Simulation summary

| Crystal | Space group | Method | Shear modulus of elasticity [GPa] | Tensile modulus [GPa] |
|---|---|---|---|---|
| rhombohedral ordered Sn0.75Ge0.25Te | R3m | r²SCAN | 19 | 46 |